Crystal, Space group, System, Theory, Mean transverse strain [%]
α-cristobalite SiO2, -, -2% [110] uniaxial strain, PBE, -0.029
2H-SnS2, -, -2% [11-20] uniaxial strain, PBE+D3(BJ), 0.574
t-Te, -, +3.6% [0001] uniaxial strain, PBE+D3(BJ), -1.641
FeSe, "P63/mmc, #194", -0.75% [1-100] uniaxial strain, PBEsol, 0.237